Relaxed structures from a DFT study of C on Si's site next to Sc on Si's site in SiC (P63mc)

They can include metastable forms and reference structures, such as a clean host or a free molecule. Learned potentials proposed many of the starting structures, and made any amorphous part.

A periodic cell (C201ScSi198, charge -1), relaxed in HSE06:
400
Lattice="15.3638 0 0 -7.6819 13.3055 0 0 0 20.1123" pbc="T T T"
Si 0.002 0 0
Si 3.074 0 -0.001
Si 12.29 0 -0.002
Si -1.537 2.662 0
Si 1.538 2.66 -0.001
Si 4.61 2.66 -0.001
Si 7.683 2.661 -0.002
Si -3.073 5.323 -0.001
Si 0 5.323 -0.002
Si 6.147 5.321 0
Si 9.218 5.322 -0.001
Si -4.609 7.984 0
Si 4.61 7.983 -0.001
Si 7.683 7.983 0
Si -6.144 10.646 0.001
Si -3.072 10.647 -0.002
Si 3.072 10.645 -0.002
Si 6.145 10.644 -0.001
C 0.002 -0.001 1.888
C 3.074 0.001 1.886
C 6.146 0 1.885
C 9.219 0.001 1.882
C 12.29 0 1.884
C -1.537 2.662 1.885
C 1.539 2.66 1.886
C 4.609 2.66 1.886
C 7.683 2.661 1.884
C 10.754 2.661 1.885
C -3.073 5.323 1.885
C 0 5.323 1.883
C 3.074 5.322 1.884
C 6.147 5.321 1.887
C 9.218 5.322 1.887
C -4.608 7.984 1.887
C -1.536 7.984 1.883
C 1.537 7.984 1.885
C 4.609 7.983 1.885
C 7.683 7.982 1.885
C -6.144 10.647 1.89
C -3.072 10.646 1.886
C 0.001 10.644 1.881
C 3.072 10.645 1.886
C 6.145 10.644 1.883
Si 0 1.774 2.515
Si 3.075 1.771 2.522
Si 6.147 1.775 2.514
Si 9.218 1.773 2.517
Si 12.291 1.774 2.515
Si -1.536 4.435 2.515
Si 1.537 4.436 2.512
Si 4.61 4.434 2.517
Si 7.683 4.433 2.519
Si 10.755 4.435 2.516
Si -3.072 7.097 2.516
Si 0 7.097 2.514
Si 3.073 7.095 2.515
Si 6.146 7.095 2.516
Si 9.22 7.096 2.517
Si -4.607 9.759 2.519
Si -1.535 9.759 2.514
Si 1.535 9.758 2.516
Si 4.609 9.757 2.515
Si 7.682 9.757 2.514
Si -6.14 12.422 2.525
Si -3.075 12.42 2.52
Si 0.003 12.417 2.511
Si 3.071 12.419 2.516
Si 6.144 12.418 2.513
C -0.001 1.775 4.403
C 3.075 1.772 4.417
C 6.148 1.775 4.403
C 9.218 1.773 4.41
C 12.291 1.774 4.406
C -1.536 4.435 4.406
C 1.537 4.439 4.4
C 4.61 4.433 4.408
C 7.683 4.43 4.413
C 10.756 4.435 4.407
C -3.072 7.097 4.407
C 0 7.097 4.404
C 3.072 7.095 4.407
C 6.146 7.094 4.406
C 9.22 7.096 4.409
C -4.604 9.76 4.41
C -1.532 9.758 4.403
C 1.534 9.758 4.41
C 4.607 9.756 4.405
C 7.68 9.756 4.401
C -6.138 12.424 4.421
C -3.075 12.422 4.413
C 0.005 12.415 4.397
C 3.069 12.419 4.409
C 6.141 12.416 4.4
Si 9.214 0 5.036
Si -1.535 2.66 5.031
Si 1.536 2.667 5.024
Si 4.613 2.658 5.037
Si 7.681 2.653 5.041
Si 10.755 2.66 5.03
Si -3.072 5.323 5.03
Si 0.001 5.324 5.027
Si 3.073 5.319 5.031
Si 6.146 5.32 5.031
Si 9.219 5.321 5.033
Si -4.607 7.987 5.034
Si -1.534 7.985 5.028
Si 1.535 7.983 5.031
Si 4.609 7.982 5.029
Si 7.681 7.983 5.029
Si -3.062 10.648 5.035
Si -0.002 10.648 5.037
Si 3.071 10.644 5.03
Si 6.144 10.643 5.028
Si 9.216 10.643 5.027
Si -1.529 13.303 5.013
Si 4.607 13.304 5.029
Si 7.677 13.303 5.025
Si 3.081 0.006 5.075
C 9.211 0 6.926
C 7.681 2.647 6.933
C -1.537 2.661 6.916
C 1.534 2.675 6.895
C 4.62 2.658 6.919
C 10.754 2.66 6.914
C -3.072 5.324 6.914
C -0.001 5.326 6.91
C 3.074 5.316 6.917
C 6.148 5.322 6.914
C 9.219 5.319 6.919
C -4.605 7.988 6.92
C -1.533 7.985 6.91
C 1.534 7.983 6.917
C 4.608 7.98 6.914
C 7.68 7.981 6.912
C -3.05 10.65 6.914
C 3.071 10.642 6.914
C 6.142 10.642 6.912
C 9.207 10.637 6.898
C -0.004 10.652 6.928
C -1.513 13.299 6.872
C 4.601 13.304 6.913
C 7.666 13.299 6.896
C 3.089 0.009 6.994
Si 1.493 0.912 7.544
Si 10.746 0.885 7.545
Si 13.819 0.884 7.548
Si 3.078 3.531 7.542
Si 9.216 3.541 7.547
Si 12.29 3.549 7.544
Si 0 3.554 7.546
Si -1.535 6.214 7.543
Si 1.537 6.206 7.544
Si 4.61 6.205 7.545
Si 7.681 6.209 7.545
Si 10.756 6.212 7.546
Si -3.062 8.88 7.549
Si -0.003 8.877 7.545
Si 3.072 8.869 7.544
Si 6.144 8.868 7.544
Si 9.214 8.87 7.548
Si -4.61 11.487 7.549
Si 4.607 11.53 7.544
Si 7.681 11.532 7.541
Si 4.706 0.889 7.586
Si 7.66 0.864 7.58
Si 6.15 3.551 7.556
Si 1.538 11.531 7.55
Si -1.532 11.574 7.571
C 5.01 0.886 9.435
C 10.716 0.887 9.434
C 13.769 0.885 9.437
C 1.33 0.997 9.361
C 3.097 3.494 9.432
C 9.206 3.524 9.436
C -0.021 3.588 9.436
C 6.172 3.586 9.442
C 12.282 3.551 9.435
C -1.538 6.219 9.434
C 1.54 6.206 9.436
C 4.609 6.204 9.436
C 7.682 6.207 9.435
C 10.755 6.211 9.436
C 9.195 8.838 9.437
C -3.033 8.877 9.437
C -0.011 8.9 9.435
C 3.072 8.868 9.435
C 6.14 8.865 9.435
C -4.617 11.313 9.368
C 1.546 11.526 9.439
C 4.602 11.528 9.435
C 7.676 11.53 9.431
C 7.567 0.78 9.509
C -1.524 11.745 9.495
Sc 3.117 0.023 9.942
C 6.208 0.033 10.038
Si 15.324 0.014 10.046
Si 1.502 2.671 10.047
Si 9.213 10.614 10.048
Si 4.693 2.623 10.055
Si 7.66 2.625 10.059
Si 10.748 2.658 10.055
Si 13.82 2.663 10.052
Si -3.073 5.326 10.054
Si -0.008 5.337 10.058
Si 3.082 5.295 10.053
Si 6.154 5.332 10.06
Si 9.213 5.314 10.054
Si -4.603 7.998 10.051
Si -1.529 7.986 10.058
Si 1.533 7.992 10.054
Si 4.605 7.978 10.056
Si 7.675 7.971 10.058
Si 3.073 10.639 10.057
Si 6.144 10.644 10.054
Si -3.055 10.674 10.053
Si -0.015 10.697 10.059
Si 1.507 13.291 10.066
Si 4.574 13.304 10.057
C 6.16 0.008 11.721
C 15.356 -0.001 11.942
C -1.539 2.662 11.941
C 1.532 2.665 11.942
C 4.613 2.663 11.941
C 7.686 2.664 11.94
C 10.755 2.662 11.941
C -3.072 5.325 11.942
C -0.001 5.328 11.945
C 3.073 5.317 11.94
C 6.146 5.326 11.946
C 9.219 5.322 11.94
C -4.607 7.988 11.94
C -1.533 7.985 11.944
C 1.535 7.984 11.941
C 4.608 7.981 11.943
C 7.678 7.982 11.945
C -3.07 10.647 11.939
C 0.002 10.645 11.939
C 3.073 10.642 11.943
C 6.143 10.643 11.942
C 9.213 10.643 11.942
C 1.544 13.302 11.945
C 4.601 13.303 11.944
C 3.066 0.005 12.085
Si 6.147 1.754 12.515
Si -3.062 12.44 12.521
Si -0.018 12.432 12.515
Si 0.001 1.772 12.567
Si 3.072 1.769 12.58
Si 9.219 1.773 12.565
Si 12.291 1.773 12.568
Si -1.536 4.436 12.568
Si 1.534 4.432 12.569
Si 4.612 4.43 12.567
Si 7.681 4.435 12.566
Si 10.755 4.436 12.567
Si -3.072 7.101 12.567
Si -0.001 7.098 12.572
Si 3.072 7.092 12.565
Si 6.145 7.096 12.573
Si 9.22 7.099 12.565
Si -4.609 9.768 12.564
Si -1.539 9.763 12.563
Si 1.535 9.759 12.567
Si 4.609 9.756 12.57
Si 7.683 9.759 12.569
Si -6.141 12.423 12.579
Si 3.071 12.415 12.573
Si 6.144 12.42 12.568
C 6.146 1.758 14.43
C -3.043 12.421 14.442
C -0.011 12.427 14.428
C 0 1.774 14.465
C 3.071 1.795 14.477
C 9.221 1.775 14.457
C 12.291 1.774 14.462
C -1.537 4.436 14.463
C 1.535 4.439 14.463
C 4.612 4.436 14.461
C 7.682 4.434 14.46
C 10.755 4.436 14.461
C -3.073 7.098 14.461
C 0 7.097 14.464
C 3.072 7.096 14.46
C 6.145 7.096 14.466
C 9.219 7.097 14.46
C -4.608 9.763 14.461
C -1.535 9.755 14.457
C 1.536 9.759 14.46
C 4.608 9.756 14.463
C 7.68 9.756 14.464
C -6.16 12.41 14.479
C 3.071 12.417 14.464
C 6.141 12.418 14.463
Si 3.079 0.002 15.05
Si 6.149 -0.001 15.077
Si 9.212 0 15.067
Si 12.29 -0.001 15.082
Si -1.535 2.66 15.082
Si 1.536 2.665 15.086
Si 4.613 2.659 15.073
Si 7.678 2.655 15.067
Si 10.755 2.661 15.079
Si -3.073 5.324 15.081
Si 0 5.323 15.082
Si 3.074 5.321 15.08
Si 6.146 5.322 15.081
Si 9.218 5.323 15.08
Si -4.609 7.989 15.08
Si -1.536 7.985 15.08
Si 1.536 7.984 15.081
Si 4.608 7.983 15.082
Si 7.682 7.984 15.082
Si 3.072 10.644 15.082
Si 6.145 10.644 15.082
Si 9.216 10.645 15.086
Si -3.066 10.652 15.07
Si -0.004 10.651 15.066
Si 7.68 13.303 15.087
C 3.077 -0.001 16.955
C 6.149 0.002 16.966
C 9.215 -0.001 16.96
C 12.29 0 16.97
C 15.361 0.001 16.975
C -1.537 2.662 16.971
C 1.534 2.663 16.974
C 4.616 2.661 16.965
C 7.68 2.66 16.96
C 10.754 2.662 16.967
C -3.073 5.323 16.969
C -0.001 5.323 16.97
C 3.074 5.322 16.969
C 6.147 5.322 16.969
C 9.218 5.323 16.968
C -4.609 7.984 16.969
C -1.537 7.985 16.968
C 1.537 7.984 16.968
C 4.609 7.983 16.97
C 7.683 7.983 16.971
C -6.146 10.642 16.974
C -3.072 10.647 16.963
C 0 10.649 16.959
C 3.073 10.644 16.969
C 6.145 10.644 16.971
Si 1.54 0.885 17.592
Si 4.609 0.886 17.59
Si 7.681 0.888 17.594
Si 10.752 0.886 17.592
Si 13.827 0.888 17.6
Si 0 3.548 17.6
Si 3.075 3.546 17.594
Si 6.147 3.547 17.596
Si 9.216 3.548 17.592
Si 12.291 3.549 17.597
Si -1.537 6.211 17.597
Si 1.537 6.209 17.597
Si 4.61 6.208 17.597
Si 7.682 6.209 17.597
Si 10.755 6.211 17.597
Si -3.073 8.874 17.594
Si 0 8.874 17.591
Si 3.073 8.871 17.597
Si 6.146 8.87 17.597
Si 9.219 8.871 17.6
Si -4.608 11.534 17.592
Si -1.537 11.534 17.592
Si 1.535 11.533 17.592
Si 4.609 11.532 17.597
Si 7.683 11.532 17.599
C 1.538 0.886 19.488
C 4.609 0.887 19.487
C 7.682 0.888 19.488
C 10.754 0.887 19.486
C 13.827 0.887 19.493
C 0 3.548 19.492
C 3.075 3.548 19.488
C 6.147 3.548 19.49
C 9.218 3.548 19.487
C 12.29 3.549 19.49
C -1.537 6.21 19.489
C 1.537 6.21 19.49
C 4.61 6.209 19.49
C 7.682 6.209 19.49
C 10.754 6.21 19.49
C -3.073 8.872 19.489
C 0 8.872 19.486
C 3.073 8.871 19.49
C 6.146 8.87 19.49
C 9.219 8.871 19.493
C -4.608 11.533 19.488
C -1.536 11.532 19.487
C 1.536 11.532 19.486
C 4.609 11.532 19.49
C 7.682 11.531 19.492
Si 6.145 0 20.11
Si 9.218 0.001 20.109
Si 10.754 2.661 20.11
Si 3.074 5.322 20.11
Si -1.536 7.985 20.109
Si 1.536 7.984 20.11
Si 0 10.645 20.108

A periodic cell (C201ScSi198, charge +1), relaxed in DD-r2SCAN (15.1% exact exchange):
400
Lattice="15.3472 0 0 -7.6736 13.291 0 0 0 20.0951" pbc="T T T"
Si 9.208 0 -0.001
Si 12.277 0 0
Si 10.742 2.658 0
Si -3.071 5.317 -0.001
Si -0.001 5.317 -0.002
Si 3.07 5.315 0
Si 6.138 5.316 0
Si 9.207 5.317 0
Si -4.605 7.977 -0.001
Si 1.535 7.975 0
Si 4.604 7.975 0
Si 7.674 7.977 0.002
Si 0 10.634 -0.002
Si 3.07 10.634 0
Si 6.141 10.634 0.002
C -0.002 0.002 1.881
C 3.066 0.002 1.881
C 6.14 0.001 1.88
C 9.208 0 1.885
C 12.277 0.001 1.886
C -1.536 2.659 1.883
C 1.531 2.662 1.877
C 4.606 2.659 1.878
C 7.672 2.658 1.884
C 10.742 2.659 1.885
C -3.07 5.317 1.884
C -0.001 5.317 1.884
C 3.07 5.314 1.887
C 6.138 5.315 1.886
C 9.208 5.317 1.885
C -4.604 7.978 1.886
C -1.534 7.976 1.883
C 1.535 7.974 1.884
C 4.605 7.974 1.885
C 7.674 7.977 1.89
C -6.138 10.632 1.882
C -3.07 10.633 1.882
C 0.001 10.633 1.884
C 3.071 10.633 1.885
C 6.143 10.633 1.89
Si -0.001 1.774 2.507
Si 3.067 1.781 2.494
Si 6.138 1.772 2.509
Si 9.208 1.772 2.512
Si 12.277 1.773 2.512
Si -1.536 4.431 2.51
Si 1.533 4.431 2.511
Si 4.604 4.428 2.513
Si 7.674 4.43 2.511
Si 10.743 4.431 2.512
Si -3.069 7.089 2.51
Si 0 7.089 2.511
Si 3.07 7.088 2.511
Si 6.139 7.088 2.511
Si 9.209 7.089 2.512
Si -4.606 9.75 2.514
Si -1.534 9.747 2.508
Si 1.537 9.746 2.509
Si 4.606 9.746 2.511
Si 7.679 9.75 2.52
Si -6.146 12.401 2.502
Si -3.068 12.405 2.499
Si 0 12.405 2.51
Si 3.069 12.405 2.513
Si 6.138 12.407 2.514
C 0 1.776 4.401
C 3.065 1.787 4.38
C 6.137 1.769 4.406
C 9.207 1.772 4.405
C 12.277 1.773 4.404
C -1.535 4.432 4.401
C 1.533 4.43 4.407
C 4.604 4.422 4.412
C 7.674 4.429 4.405
C 10.743 4.431 4.403
C -3.067 7.089 4.399
C 0 7.089 4.405
C 3.071 7.085 4.403
C 6.139 7.086 4.402
C 9.21 7.089 4.403
C -1.532 9.748 4.402
C 1.54 9.744 4.4
C 4.607 9.745 4.401
C -4.602 9.753 4.415
C 7.686 9.752 4.423
C -6.149 12.402 4.393
C -3.071 12.409 4.389
C -0.002 12.404 4.406
C 3.069 12.405 4.406
C 6.14 12.408 4.408
Si -0.001 0.008 5.023
Si 3.056 0.015 4.954
Si 9.207 0 5.025
Si 12.277 0.001 5.027
Si 4.601 2.647 5.022
Si -1.537 2.661 5.021
Si 1.531 2.658 5.022
Si 7.674 2.658 5.021
Si 10.743 2.659 5.023
Si -3.069 5.317 5.021
Si -0.003 5.317 5.023
Si 3.069 5.314 5.021
Si 6.14 5.315 5.021
Si 9.21 5.317 5.024
Si -4.6 7.972 5.02
Si -1.536 7.976 5.023
Si 1.537 7.972 5.02
Si 4.606 7.974 5.022
Si 7.674 7.972 5.023
Si -3.062 10.639 5.012
Si 0.008 10.629 5.017
Si 3.073 10.631 5.021
Si 6.139 10.634 5.024
Si -1.538 13.288 5.019
Si -6.128 10.642 5.05
C 3.043 0.035 6.801
C 0.005 0.017 6.912
C 9.201 -0.001 6.913
C 12.278 0.001 6.914
C 4.596 2.63 6.942
C -1.537 2.662 6.905
C 1.534 2.652 6.925
C 7.669 2.655 6.912
C 10.741 2.658 6.909
C -3.069 5.316 6.905
C -0.002 5.316 6.911
C 3.071 5.31 6.911
C 6.135 5.308 6.91
C 9.208 5.316 6.911
C -4.594 7.973 6.897
C -1.538 7.982 6.912
C 1.539 7.969 6.907
C 4.606 7.971 6.908
C 7.67 7.972 6.9
C 0.018 10.624 6.9
C 3.075 10.629 6.905
C 6.137 10.63 6.9
C -3.052 10.652 6.91
C -1.547 13.283 6.92
C -6.11 10.658 7.004
Si 4.548 0.827 7.504
Si 1.552 0.874 7.549
Si 7.662 0.884 7.535
Si 10.74 0.887 7.538
Si 13.812 0.895 7.54
Si -0.005 3.543 7.536
Si 3.066 3.542 7.525
Si 6.134 3.535 7.521
Si 9.208 3.544 7.536
Si 12.277 3.546 7.536
Si -1.54 6.206 7.535
Si 1.533 6.199 7.531
Si 4.604 6.203 7.532
Si 7.673 6.199 7.537
Si 10.748 6.201 7.539
Si -3.077 8.873 7.53
Si 0.007 8.853 7.534
Si 3.073 8.859 7.536
Si 6.142 8.861 7.538
Si -1.496 11.506 7.533
Si 1.547 11.514 7.535
Si 4.605 11.517 7.542
Si -4.542 11.627 7.459
Si 9.213 8.82 7.551
Si 7.635 11.546 7.551
C 4.334 0.25 9.366
C 7.62 0.879 9.427
C 10.733 0.886 9.427
C 13.82 0.913 9.429
C 0.012 3.525 9.428
C 3.062 3.531 9.425
C 6.133 3.514 9.42
C 9.2 3.535 9.428
C 12.277 3.544 9.426
C -1.54 6.21 9.427
C 1.534 6.191 9.424
C 4.6 6.198 9.428
C 7.659 6.175 9.427
C 10.759 6.183 9.429
C 9.206 8.714 9.384
C 0.012 8.839 9.426
C -3.104 8.92 9.424
C 3.069 8.855 9.427
C 6.138 8.858 9.426
C -1.419 11.47 9.425
C 1.556 11.514 9.425
C 4.589 11.515 9.43
C 7.543 11.597 9.386
C -4.113 12.139 9.352
C 1.669 0.804 9.499
Sc -5.934 10.777 9.864
Si 10.743 2.656 10.049
Si 9.21 5.312 10.049
Si 4.608 7.982 10.05
Si 7.676 7.969 10.047
Si 6.133 10.639 10.048
Si 1.525 13.282 10.049
Si 4.607 13.288 10.047
C 2.969 0.08 10.135
Si 1.537 2.626 10.068
Si 7.681 2.642 10.059
Si 13.806 2.664 10.053
Si 4.593 2.915 10.147
Si -0.002 5.311 10.051
Si 3.062 5.346 10.059
Si 6.137 5.338 10.059
Si 12.279 5.309 10.052
Si -1.54 7.989 10.051
Si 1.543 7.965 10.052
Si 10.727 7.956 10.05
Si 0.067 10.598 10.057
Si 3.078 10.631 10.052
Si -2.949 10.691 10.081
Si -1.543 13.204 10.07
Si 7.666 13.289 10.062
C 3.041 0.019 11.749
C 12.275 0.001 11.931
C 15.334 0.005 11.937
C 4.602 2.643 11.93
C 1.525 2.666 11.934
C 7.673 2.657 11.932
C 10.741 2.658 11.932
C 13.808 2.663 11.935
C -3.069 5.316 11.935
C -0.003 5.318 11.932
C 3.068 5.316 11.934
C 6.136 5.314 11.935
C 9.208 5.316 11.932
C -4.602 7.973 11.934
C -1.539 7.98 11.931
C 1.537 7.971 11.934
C 4.605 7.973 11.933
C 7.674 7.973 11.932
C -3.063 10.641 11.934
C 0.013 10.624 11.937
C 3.072 10.629 11.935
C 6.14 10.632 11.932
C -1.539 13.285 11.931
C 1.529 13.289 11.93
C -6.127 10.639 12.01
Si 3.041 1.759 12.528
Si -6.15 12.399 12.536
Si -3.095 12.418 12.519
Si -0.014 1.771 12.566
Si 6.156 1.761 12.56
Si 9.213 1.769 12.563
Si 12.275 1.771 12.562
Si -1.539 4.432 12.567
Si 1.525 4.436 12.567
Si 7.679 4.432 12.565
Si 10.743 4.431 12.563
Si 4.602 4.459 12.583
Si -3.073 7.089 12.564
Si -0.002 7.091 12.562
Si 3.071 7.096 12.568
Si 6.144 7.099 12.566
Si 9.208 7.092 12.562
Si -4.617 9.749 12.566
Si -1.526 9.746 12.569
Si 1.545 9.742 12.571
Si 4.611 9.749 12.564
Si 7.691 9.757 12.552
Si 0.006 12.395 12.565
Si 3.07 12.402 12.56
Si 6.133 12.4 12.562
C -0.005 1.776 14.449
C 3.068 1.763 14.419
C 6.138 1.772 14.44
C 9.207 1.771 14.449
C 1.533 4.432 14.45
C -0.001 7.09 14.45
C -6.132 12.425 14.436
C -3.09 12.416 14.417
C -0.004 12.404 14.449
C 3.067 12.404 14.449
C 12.276 1.772 14.451
C -1.536 4.432 14.453
C 4.602 4.426 14.453
C 7.673 4.43 14.45
C 10.742 4.43 14.452
C -3.068 7.088 14.452
C 3.07 7.087 14.453
C 6.138 7.087 14.452
C 9.208 7.089 14.452
C -4.593 9.741 14.456
C -1.534 9.75 14.451
C 1.537 9.745 14.456
C 4.604 9.746 14.453
C 7.668 9.744 14.453
C 6.138 12.404 14.451
Si 0 0.003 15.067
Si 3.062 0.002 15.069
Si 9.208 -0.001 15.073
Si 12.277 -0.001 15.073
Si 1.531 2.656 15.063
Si 4.601 2.65 15.064
Si 7.675 2.658 15.071
Si 10.743 2.659 15.073
Si 13.808 2.66 15.074
Si -3.071 5.318 15.074
Si -0.004 5.319 15.074
Si 3.064 5.318 15.077
Si 6.143 5.319 15.076
Si 9.21 5.319 15.074
Si -4.602 7.974 15.075
Si -1.537 7.975 15.074
Si 1.534 7.974 15.076
Si 4.605 7.976 15.076
Si 7.674 7.979 15.074
Si -6.138 10.636 15.052
Si -3.074 10.636 15.063
Si 0.001 10.631 15.075
Si 3.072 10.632 15.075
Si 6.141 10.631 15.074
Si -1.544 13.288 15.06
C 6.134 -0.001 16.944
C 1.536 2.657 16.947
C 4.601 2.656 16.945
C -6.139 10.637 16.945
C -3.069 10.639 16.948
C -0.001 0 16.951
C 3.069 0.003 16.95
C 9.207 -0.001 16.954
C 12.276 0 16.956
C 7.671 2.657 16.952
C 10.741 2.658 16.956
C 13.811 2.659 16.955
C -3.071 5.317 16.957
C -0.001 5.318 16.955
C 3.069 5.316 16.956
C 6.138 5.316 16.956
C 9.207 5.317 16.957
C -4.605 7.975 16.957
C -1.535 7.976 16.956
C 1.535 7.974 16.958
C 4.604 7.975 16.958
C 7.673 7.974 16.958
C 0 10.633 16.956
C 3.07 10.633 16.958
C 6.138 10.633 16.958
Si 1.533 0.886 17.579
Si 4.602 0.885 17.58
Si 7.672 0.885 17.579
Si 10.742 0.886 17.585
Si 13.811 0.886 17.582
Si -0.001 3.544 17.58
Si 3.068 3.544 17.58
Si 6.137 3.544 17.58
Si 9.207 3.545 17.584
Si 12.276 3.545 17.585
Si -1.536 6.204 17.585
Si 1.534 6.203 17.586
Si 4.604 6.203 17.586
Si 7.674 6.204 17.586
Si 10.742 6.204 17.586
Si -3.071 8.864 17.58
Si 0 8.861 17.585
Si 3.07 8.861 17.586
Si 6.14 8.862 17.586
Si 9.208 8.864 17.58
Si -4.606 11.52 17.578
Si -1.535 11.519 17.581
Si 1.535 11.519 17.585
Si 4.605 11.519 17.587
Si 7.674 11.519 17.58
C 1.533 0.887 19.469
C 4.604 0.886 19.47
C 7.672 0.886 19.47
C 10.742 0.886 19.475
C 13.811 0.887 19.472
C -0.001 3.545 19.47
C 3.069 3.544 19.47
C 6.138 3.544 19.47
C 9.207 3.544 19.474
C 12.276 3.545 19.474
C -1.535 6.203 19.474
C 1.535 6.202 19.475
C 4.604 6.202 19.475
C 7.672 6.203 19.477
C 10.742 6.204 19.476
C -3.07 8.862 19.471
C 0 8.861 19.474
C 3.069 8.861 19.476
C 6.139 8.861 19.477
C 9.208 8.862 19.472
C -4.605 11.52 19.47
C -1.535 11.52 19.472
C 1.535 11.519 19.475
C 4.605 11.519 19.477
C 7.674 11.52 19.472
Si -0.002 0.001 20.091
Si 3.067 0 20.089
Si 6.139 0.001 20.09
Si -1.536 2.659 20.092
Si 1.532 2.66 20.088
Si 4.605 2.659 20.089
Si 7.673 2.658 20.092
Si -1.535 7.976 20.093
Si -6.139 10.633 20.091
Si -3.07 10.633 20.09
